Computed values

reaction Ir(C2H4)2(Cp)* + O* → Ir(cyclo[CCHCHCHCH])(C2H4)2* + OH* on Ir(211) by harmonic transition-state theory on rev-vdW-DF2 (remark: this method missed its lab check on barriers; an adsorbate's ring lies on the surface, and has nearly left its metal; the barrier may be too low, as DFT didn't follow the whole path; the barrier may be far too high, as the path may not begin at the reactant's lowest pose) → common logarithm of the rate constant of the forward reaction in s⁻¹ per site, at 200 °C and unit coverages -7.3, common logarithm of the rate constant of the forward reaction in s⁻¹ per site, at 300 °C and unit coverages -3.8, common logarithm of the rate constant of the forward reaction in s⁻¹ per site, at 400 °C and unit coverages -1.3, log10(k_rev/s⁻¹) at 300 °C, per site at unit coverages -7.8